Simulation summary

rutile TiO2 with 2 Ga for Ti and 1 Mo for Ti in 16 formula units, lowest arrangement found, stress-free, space group Cm, the ideal rutile cell's axes a ≤ b | DFT-PBEsol (remark: not checked against measurements; functionals disagree on whether it's polar; undoped rutile TiO2 comes out much too soft; includes local shifts around the defects) | average a-axis polar displacement of titanium atoms 0.008 Å | b component of the average Ti polar displacement 0.008 Å | average c-axis polar displacement of titanium atoms 0.026 Å
orthorhombic MoN (space group Pnma, no. 62), Mg(Mo) center, rich limits from the elemental reference phases or the onset of spontaneous vacancy formation, neglecting secondary compound phases | DFT (r2SCAN) (remark: not checked against measurements; the perfect host can distort, which makes this less sure) | defect formation energy of dissolved Mg, Mo-rich chemical potentials, bulk Mg reference -0.76 eV | defect formation energy of dissolved Mg, N-rich chemical potentials, bulk Mg reference -1.79 eV